First-principles data

r²SCAN+rVV10 gives K2LiTiAs2 (potassium lithium titanium arsenide) (Ibam, #72) (600 K) a median phonon group velocity (heat-carrying modes, minimum-κ direction) of 1.4 km/s and a τ_median of heat carriers along the axis of smallest κ of 5.1 ps.
r²SCAN+rVV10 gives CaZn2Sb2 (calcium zinc antimonide) (P-3m1, #164) (300 K) a median phonon group velocity (heat-carrying modes, minimum-κ direction) of 1.1 km/s and a τ_median of heat carriers along the axis of smallest κ of 10 ps.
r²SCAN+U gives ZnMn2O6 (zinc manganese oxide) (P-31m, #162) (600 K) a median v_g (heat carriers, highest-κ direction) of 2.8 km/s and a median relaxation time τ of the heat carriers in the direction of maximum thermal conductivity of 2.3 ps.
r²SCAN+rVV10 predicts that Na3Y2ScSe6 (sodium yttrium scandium selenide) (C2/m, #12) (600 K) has a median v_g (heat carriers, highest-κ direction) of 1.7 km/s and a median relaxation time τ of the heat carriers in the direction of maximum thermal conductivity of 4.2 ps.